At the DFT-PBE level, In2GaAlSb4 (Fmm2) (+0.75% biaxial strain in the (001) plane) shows a volume of 33.4 Å^3/atom.